| Compound | Symmetry | System | Functional | Remark | Result |
|---|---|---|---|---|---|
| intermetallic Ni$_{4}$Cu$_{4}$Zn | I4/mmm, #139 | Au-on-Cu substitution, 1/12 substitution | SOGGA | - | D(E) averaged from about 0.4 eV below to about 0.4 eV above E$_{F}$ 1.011 states/eV per atom |
| intermetallic ZrTi$_{3}$Mn$_{2}$ | P4/mmm, #123 | - | AM05 | - | D(E) averaged from about 0.4 eV below to about 0.4 eV above E$_{F}$ 1.233 states/eV per atom |
| intermetallic Pd$_{2}$CuAl$_{4}$ | P4/mmm, #123 | - | r²SCAN+SOC | - | D(E) averaged from about 0.4 eV below to about 0.4 eV above E$_{F}$ 0.288 states/eV per atom |
| Mg5PtZn4 | P4/mmm | - | MVS | doubtful | D(E) averaged from about 0.4 eV below to about 0.4 eV above E$_{F}$ 0.240 states/eV per atom |
| intermetallic SrNi$_{2}$Zn$_{3}$ | P6/mmm, #191 | - | BLYP | - | D(E) averaged from about 0.4 eV below to about 0.4 eV above E$_{F}$ 0.526 states/eV per atom |
| 9R-RuBaO$_{3}$ | - | - | SOGGA | - | D(E) averaged from about 0.4 eV below to about 0.4 eV above E$_{F}$ 0.604 states/eV per atom |
| titanium tantalum copper germanide TiTaCu$_{2}$Ge$_{4}$ | P4mm, #99 | neutral Ta antisite on the Cu site, 32 atoms per supercell | r²SCAN+D3(BJ)-ATM+SOC | - | D(E) averaged from about 0.4 eV below to about 0.4 eV above E$_{F}$ 0.293 states/eV per atom |
| scandium titanium nitride Sc$_{3}$TiN$_{4}$ | Pm-3m, #221 | Cd-on-Sc substitution, 8.33% Cd doping | PBEsol | - | D(E) averaged from about 0.4 eV below to about 0.4 eV above E$_{F}$ 0.166 states/eV per atom |
| TiCo2NiSi2 | P21/m | neutral Ni vacancy, 24-atom cell | r²SCAN | - | D(E) averaged from about 0.4 eV below to about 0.4 eV above E$_{F}$ 0.588 states/eV per atom |
| BaAgAlH6 | F-43m | neutral Al interstitial, 36-atom cell | r²SCAN | - | D(E) averaged from about 0.4 eV below to about 0.4 eV above E$_{F}$ 0.070 states/eV per atom |
| Mg3Y3PdAuCu | P3 | neutral Y interstitial, 27-atom cell | r²SCAN | doubtful: a label or description may not fit the structure that was computed | D(E) averaged from about 0.4 eV below to about 0.4 eV above E$_{F}$ 0.648 states/eV per atom |
| LaBiRu2O6 | Imm2 | neutral Ru vacancy, 30-atom cell | r²SCAN+D3(BJ) | - | D(E) averaged from about 0.4 eV below to about 0.4 eV above E$_{F}$ 0.315 states/eV per atom; degree of spin polarisation around E$_{F}$ -83.68 %; total spin moment m$_{s}$ of the cell 7.999 μ_B; maximum site-projected spin moment 1.087 μ_B |
| intermetallic V$_{3}$Cr$_{5}$ | Im-3m, #229 | neutral vanadium antisite on the Cr site (next to 2 Cr and 6 V), 32 atoms per supercell | HSE06 | - | D(E) averaged from about 0.4 eV below to about 0.4 eV above E$_{F}$ 0.619 states/eV per atom |
| famatinite-type Cu$_{3}$AsSe$_{4}$ | - | - | BEEF-vdW | - | D(E) averaged from about 0.4 eV below to about 0.4 eV above E$_{F}$ 0.386 states/eV per atom |
| auricupride (Cu$_{3}$Au) | - | In-on-Cu substitution, 4.17% In doping | r²SCAN+SOC | - | D(E) averaged from about 0.4 eV below to about 0.4 eV above E$_{F}$ 0.295 states/eV per atom |
| intermetallic Pt$_{2}$In$_{3}$ | P-3m1, #164 | - | r²SCAN+SOC | - | D(E) averaged from about 0.4 eV below to about 0.4 eV above E$_{F}$ 0.229 states/eV per atom |
| intermetallic Zr$_{5}$ZnPb$_{3}$ | P6$_{3}$/mcm, #193 | - | BEEF-vdW | - | D(E) averaged from about 0.4 eV below to about 0.4 eV above E$_{F}$ 0.748 states/eV per atom |
| strontium calcium iridium silicide SrCaIr$_{2}$Si$_{2}$ | P4mm, #99 | Co-on-Ir substitution, 1/8 substitution | r²SCAN | - | D(E) averaged from about 0.4 eV below to about 0.4 eV above E$_{F}$ 0.447 states/eV per atom |
| intermetallic HfTi$_{2}$In | P4/mmm, #123 | - | OFR2 | - | D(E) averaged from about 0.4 eV below to about 0.4 eV above E$_{F}$ 1.192 states/eV per atom |
| silver tin selenide Ag$_{3}$SnSe$_{3}$ | R-3, #148 | neutral Sn antisite on the Ag site, 28 atoms per supercell | r²SCAN | - | D(E) averaged from about 0.4 eV below to about 0.4 eV above E$_{F}$ 0.188 states/eV per atom |
| gadolinium iron boride GdFe$_{2}$B$_{2}$ | I4/mmm, #139 | - | PBEsol | - | D(E) averaged from about 0.4 eV below to about 0.4 eV above E$_{F}$ 0.798 states/eV per atom; degree of spin polarisation around E$_{F}$ -31.76 %; maximum site-projected spin moment 6.986 μ_B |
| intermetallic Ag$_{2}$Cu$_{5}$Al$_{5}$ | P3m1, #156 | neutral Cu antisite on the Al site (site 5 of 5), 48 atoms per supercell | HSE06 | - | D(E) averaged from about 0.4 eV below to about 0.4 eV above E$_{F}$ 0.252 states/eV per atom |
| intermetallic Ag$_{2}$ZnIn | I4/mmm, #139 | Au-on-Ag substitution, 1/16 substitution | r²SCAN | - | D(E) averaged from about 0.4 eV below to about 0.4 eV above E$_{F}$ 0.277 states/eV per atom |
| titanium aluminum nitride Ti$_{6}$Al$_{2}$N | Fm-3m, #225 | neutral Ti-site vacancy, 36 atoms per supercell | HSE06 | - | D(E) averaged from about 0.4 eV below to about 0.4 eV above E$_{F}$ 0.664 states/eV per atom |